Computed values

| compound | symmetry | system | functional | remark | electron affinity [eV] |
|---|---|---|---|---|---|
| trigonal ordered In₀.₅Ga₀.₅Se | P3m1 | atomically thin sheet, 1L | PBEsol+D3(BJ) | doubtful | 4.1 |
| chalcopyrite silver gallium selenide (110) | I-42d | 6.3 Å thick layer | HSE06@PBE | - | 3.9 |